Calculated properties

formula & symmetry & system & experiment & theory & remark & result \\
\hline
cubic SrF2 & - & - & electronic permittivity 2.07 (fluorite, 80 K) & PBE+D4 & - & lowest optical phonon at the zone centre (negative if imaginary) 206.6 cm⁻¹; mean electronic relative permittivity 2.227 \\
tetragonal CoRuSi2 & P4mm & pressure: 3 GPa & - & DFT-PBEsol & - & density of states within about 0.2 eV of the Fermi level 0.603 states/eV per atom; mean Fermi velocity 2.751 10⁵ m/s \\
Zr2TaNbN4 & P-6m2 & -0.75% biaxial strain in the (11-20) plane & - & PET-OMat-S (machine-learned potential) & - & energy relative to the unstrained cell 2.326 meV/atom; mean in-plane stress, positive in tension -4.401 GPa \\
hexagonal LaAl3C3 & P6_3/mmc & pressure: 6 GPa & - & DFT-PBEsol & - & volume 12.8 Å³/atom \\
Ti2Ge & R-3m & - & - & DFT (r2SCAN) & - & density of states within about 0.2 eV of the Fermi level 0.560 states/eV per atom; mean Fermi velocity 2.047 10⁵ m/s \\
BaSnHf2O6 & P4/mmm & - & - & MACE-MPA-0 (machine-learned potential) & - & shear modulus (Hill average) 77.32 GPa; Young's modulus (Hill average) 201.0 GPa; elastic constant C11 305.7 GPa; elastic constant C12 99.69 GPa; elastic constant C13 95.30 GPa; elastic constant C33 314.6 GPa \\
orthorhombic Ga2In3P3As2 & Imm2 & - & - & PET-MAD-S 1.6 (machine-learned potential) & without LO-TO splitting & highest zone-center phonon 345 cm-1 \\
B4 MgS & - & - & MgS (cubic, Fm-3m): density 2.68 g/cm³ (298 K) & DFT-PBEsol & - & density 2.077 g/cm³; mean distance to the nearest neighbour 2.445 Å; lattice constant a 4.027 Å; lattice constant c 6.417 Å; mean distance from the S site to its 4 nearest neighbours 2.447 Å \\
orthorhombic BaSrF2Cl2 & Imma & [010] axis strained uniaxially by -1% & - & DFT-PBE & - & lattice constant a 6.090 Å; lattice constant b 6.062 Å; lattice constant c 14.44 Å; density 4.161 g/cm³; mean distance to the nearest neighbour 2.770 Å; shortest distance from Ba to its first shell of neighbours 2.673 Å \\
BaSnTi2O6 & Pmm2 & - & - & MACE-MPA-0 (machine-learned potential) & - & volume 15.2 Å³/atom \\
monoclinic SnSiO4 & P2_1/c & (001) biaxial strain, ε = +1.2% & - & DFT-PBEsol & - & electron effective mass 0.28 m_e \\
monoclinic In2Ga3AlN6 & Pm & (001) biaxial strain, ε = +1.5% & - & PBE+D3 & - & calculated smallest direct gap 0.538 eV \\
CuPdSn & I4/mmm & - & - & PET-OMat-S (machine-learned potential) & - & shear modulus (Hill average) 34.63 GPa; Young's modulus (Hill average) 93.46 GPa; elastic constant C11 137.5 GPa; elastic constant C12 87.94 GPa; elastic constant C13 87.14 GPa; elastic constant C33 132.1 GPa \\
rhombohedral TaZrCN & R3m & - & - & PET-OMAD-S (machine-learned potential) & - & volume 11.4 Å³/atom \\
cubic LiIn & Pm-3m & - & - & DFT-PBEsol & doubtful & density of states within about 0.2 eV of the Fermi level 0.294 states/eV per atom; mean Fermi velocity 12.33 10⁵ m/s \\
tetragonal HfZr3O8 & I4/mmm & - & - & DFT (r2SCAN) & - & volume 10.9 Å³/atom \\
rhombohedral Cd4SnSeTe4 & R3m & - & - & DFT-PBEsol & - & density 7.164 g/cm³; mean distance to the nearest neighbour 2.964 Å; lattice constant a 4.242 Å; lattice constant c 51.67 Å; mean distance from the Cd site to its 6 nearest neighbours 2.987 Å \\
Ti & P6/mmm & -0.5% uniaxial strain along [11-20] & - & DFT-PBE & - & lowest optical phonon at the zone centre (negative if imaginary) 135.6 cm⁻¹ \\
monoclinic Ag2CuSn & Pm & - & - & SevenNet-0 (machine-learned potential) & - & volume 17.8 Å³/atom \\
tetragonal B2Te5 & I4/m & - & - & DFT-PBE & - & electron effective mass 0.36 m_e \\
Si3C2Ge & P3m1 & at 15 GPa & - & GFN1-xTB (tight binding) & - & density of states within about 0.4 eV of the Fermi level 0.138 states/eV per atom \\
trigonal RbAgI2 & P-3m1 & pressure: 1 GPa & - & DFT-PBEsol & - & volume 34.1 Å³/atom \\
rhombohedral CsLiNb2Se6 & R32 & - & - & MACE-MPA-0 (machine-learned potential) & without LO-TO splitting & highest zone-center phonon 244 cm-1 \\
tetragonal HfZrO4 & P-4m2 & ε = +3% along [110], all other strain components zero & - & vdW-DF2 & - & electron effective mass 0.92 m_e \\